Simulation summary

Calculations on Cu on Zn's site next to Si on Zn's site in wurtzite ZnO (space group P63mc) (charge +2, spin 1/2, about C1 symmetry, nucleus: Zn with 4 O at 1.96 to 2.00 Å, 3.18 Å from the atom with the most spin) with DD-PBE0 on HSE06 geometries yield a quadrupole coupling eQVzz/h of ⁶⁷Zn of 4.83 MHz and a net spin on the atom (in its Voronoi cell) of 0.005 electrons. Calculations on the complex formed by N on the O site and interstitial Cu in monoclinic hafnium oxide (charge +1, spin 1/2, on the O site with 3 Hf at a mean 2.08 Å, about C1 symmetry, nucleus: Cu with 1 N at 1.90 Å, 3 O at 1.94 to 1.95 Å and 2 Hf at 2.52 to 2.54 Å, part of the defect and with the most spin) with PBEsol on HSE06 geometries yield a net spin on the atom (in its Voronoi cell) of 0.457 electrons. With r2SCAN with a full core hole, we obtain for an O atom (neighbours Ga at 1.88 Å (which has 4 O), Zn at 1.96 Å (4 O), In at 2.09 Å (4 O)) in amorphous indium gallium zinc oxide with an atomic ratio of In:Ga:Zn = 2:1:1 (pristine, quenched model 5, 1 eV broadening, energies calibrated against the measured ZnO peak) (remark: such values missed their lab check; a learned potential made the glass) an onset of the O K-edge absorption (where the cross-section reaches 0.25 Mb) of 531.72 eV, a centroid of the O K-edge absorption (over 528 to 548 eV) of 538.37 eV, a peak energy of the O K-edge absorption (1st of 2 peaks) of 534.9 eV and a peak energy of the O K-edge absorption (2nd of 2 peaks) of 536.6 eV. Calculations on a 6-layer stack of WSe2 in AbA BcB AbA BcB CaC BcB stacking (sites lettered from the bottom, anions in capitals) with rev-vdW-DF2 (remark: not checked against measurements; sensitive to the choice of valence shells) yield a spacing between the facing atomic planes of layers 1 and 2 (from the bottom) of 3.183 Å, a spacing between the facing atomic planes of layers 2 and 3 (from the bottom) of 3.183 Å, a spacing between the facing atomic planes of layers 3 and 4 (from the bottom) of 3.185 Å, a spacing between the facing atomic planes of layers 4 and 5 (from the bottom) of 3.183 Å and a spacing between the facing atomic planes of layers 5 and 6 (from the bottom) of 3.183 Å. With r2SCAN+rVV10, we obtain for cation-codoped polar orthorhombic ZrO₂ containing Ga (9.38% of cation sites) and V (9.38% of cation sites) (cell and ions relaxed to zero stress, single Zr₂₆Ga₃V₃O₆₄ SQS cell) (remark: the polar phase is strongly distorted) an effective coordination number of Ga of 4.7, a mean bond length of Ga of 1.952 Å, an effective coordination number of Zr of 6.3, a mean bond length of Zr of 2.125 Å, an effective coordination number of V of 4.4 and a mean bond length of V of 1.803 Å. With G0W0@ωB97X-D3(BJ)//ωB97X-D3(BJ), we obtain for gaseous AgCp (name: (cyclopentadienyl)silver) (remark: not checked against measurements) a binding energy of occupied level 7 (counted from the highest, with levels of like energy grouped) of 12.8 eV, a binding energy of occupied level 8 (counted from the highest, with levels of like energy grouped) of 13.1 eV, a binding energy of occupied level 9 (counted from the highest, with levels of like energy grouped) of 13.6 eV, a binding energy of occupied level 10 (counted from the highest, with levels of like energy grouped) of 16.6 eV, a binding energy of occupied level 11 (counted from the highest, with levels of like energy grouped) of 17.1 eV and a binding energy of occupied level 12 (counted from the highest, with levels of like energy grouped) of 21.4 eV. With r2SCAN+rVV10, we obtain for antipolar orthorhombic (Pbca) Hf0.5Zr0.5O2 with Lu on 6.25% of the cation sites and compensating vacancies on 1.56% of the O sites (clamped to the polar phase's (111) plane at 0% biaxial strain, in its own lowest orientation, one quasi-random Hf15Zr15Lu2O63 cell) a mean Bader charge of Lu of 2.21 e, a mean Bader charge of Hf of 2.73 e, a mean Bader charge of Zr of 2.69 e and a mean Bader charge of O of -1.36 e. With optB88-vdW//rev-vdW-DF2, we obtain for Rh(100) with adsorbed CH₂CCH(CH₂)O (remark: the same calculation in rev-vdW-DF2 missed its lab check) a formation energy (against CH4(g), H2O(g) and H2(g)) of 3.80 eV. Calculations on the aqueous cleavage of the Si-N bond of Si(OPO(OH)2)(OH)2-NHSiH3 (a cluster model of nitride in phosphoric acid) by water (helped by NH3) (3 added explicit waters, c(etchant) = 1 mol/L, along the associative path) with PBE0-D3(BJ)/SMD//B3LYP-D4 (remark: this method missed its lab check; ωB97M-V's Si-N barriers are far below those from measured etch rates) yield a Gibbs energy barrier at 25 °C (largest rise from the reactants or any minimum reached first) of 57.0 kJ/mol and a log10 of the Eyring rate per bond in s⁻¹ (25 °C, 1 mol/L of etchant) of 2.8. Calculations on Ni randomly substituted for Al in trinickel aluminide (Ni₃Al) (space group No. 221) (12% Al-site defects, equivalent to 2.9 in every 100 lattice sites, spins initialized ferromagnetically) with GGA-PBEsol yield a density of 7.94 g/cm³ and a volume change from the perfect crystal with as many sites (uncertain by 0.5 points or more) of -0.4 %. Calculations on O on N's site next to Sc on Al's site in wurtzite AlN (space group P63mc) (charge 0, spin 1/2, about C1 symmetry, nucleus: N with 4 Al at 1.87 to 1.90 Å, 3.57 Å from the atom with the most spin) with r2SCAN on HSE06 geometries (remark: in a test radical the isotropic part was over 25% off the all-electron value) yield an isotropic ¹⁴N hyperfine coupling a of 35.4 MHz and an axial ¹⁴N hyperfine coupling b (A∥ = a + 2b) of 2.34 MHz. With r2SCAN with a full core hole, we obtain for an O atom (neighbours Ga at 1.90 Å (which has 5 O), Ga at 2.04 Å (5 O), In at 2.12 Å (6 O), In at 2.30 Å (6 O)) in amorphous InGaZnO4 (cooled at 270 K/ps) (defect-free, quenched sample 7, 1 eV broadening, energy scale calibrated to ZnO's measured peak) (remark: such values missed their lab check; a learned potential made the glass) an onset of the O K-edge absorption (where the cross-section reaches 0.25 Mb) of 532.30 eV, a centroid of the O K-edge absorption (over 528 to 548 eV) of 538.91 eV, a peak energy of the O K-edge absorption (1st of 2 peaks) of 534.0 eV and a peak energy of the O K-edge absorption (2nd of 2 peaks) of 540.8 eV. With B3LYP-D4/C-PCM, we obtain for the first transition structure for scission of the Si-O bond of Si(GeH₃)₃-OH, a molecular model of SiGe, by the F⁻ ion in water (3 further explicit waters, etchant at 1 mol/L, associative path; at this point: Si-F forms) a Si-O distance (bond to the leaving group) of 1.674 Å, a magnitude of the imaginary frequency of 98 cm-1, a Si-F distance (forming bond) of 2.175 Å and an angle between the forming bond and the bond to the leaving group of 85 degrees. With transition-state theory on r2SCAN+rVV10, we obtain for the reaction Na-O + NH3 → Na-NH2 + H-O of one molecule with one Na-O bond in amorphous Na2Si2O5 (at one 2.27 Å bond picked for a low transition state, with the attacked Na bonded to 4 O, and the leaving O to 1 Si and 3 Na at angles of 88°, 120° and 139° to the bond) (remark: not checked against measurements; a learned potential made the glass; other bonds change too; rough, as the saddle's unstable mode wasn't resolved; a higher saddle may lie on the way; no tunnelling or back reaction) a log10 of the prefactor in s⁻¹ (including the zero-point term, 25 °C) of 13.8, a log10 of the prefactor in s⁻¹ (including the zero-point term, 400 °C) of 13.3 and a log10 of the prefactor in s⁻¹ (including the zero-point term, 900 °C) of 13.3. With r²SCAN, we obtain for an O atom (bonded to 2 In, 1 Ga and 1 Zn; 3.97 Å from the defect) at an O vacancy holding two H (charge +2; as one H on metal and a hydroxyl; the missing O was bonded to 2 In and 1 Ga; nearest metals In at 2.0 Å, In at 2.1 Å, Ga at 2.8 Å, Ga at 3.0 Å and Ga at 3.4 Å) in amorphous indium gallium zinc oxide with an atomic ratio of In:Ga:Zn = 3:2:1 (remark: such values missed their lab check; a learned potential made the glass) a quadrupole coupling C_Q of ¹⁷O of -2.71 MHz and a field-gradient asymmetry η of 0.81. With rev-vdW-DF2, we obtain for atomic N adsorbed on Al/Cu-terminated θ-CuAl2(101) (remark: the surface itself rearranges) a net Bader charge on the adsorbate of -2.45 e, a work function change on adsorption (one adsorbate per 1.41 nm²) of -0.05 eV and a highest harmonic wavenumber of the adsorbate of 570 cm-1.